Simulation summary

Crystal, Space group, System, Method, Remark, Result
B2 CoFe(110) surface, "Pm-3m, no. 221", 9.9 Å film, r²SCAN, -, N(E) within ~0.2 eV of EF 0.417 states/eV per atom; spin polarization near the Fermi level -32.85 %; largest local magnetic moment (spin contribution) 3.119 Bohr magnetons
orthorhombic Ta3NbN4, "Cmm2, no. 35", "neutral niobium-on-tantalum antisite defect (site 1 of 2), 32-atom cell, from the pure elements", r²SCAN, -, energy of formation -0.01 eV
rhombohedral RuNi(10-10) surface, "R-3m, no. 166", 6.0 Å film, PBE, doubtful: it includes the strain energy of another functional's geometry, E_surf 2.47 J/m²
orthorhombic Sn3SiGe2C2, "Cmm2, no. 35", -, PET-OMat-S (machine-learned potential), -, transverse sound velocity vt of the polycrystalline aggregate 1.722 km s⁻¹; Debye temperature from elastic constants 211.8 K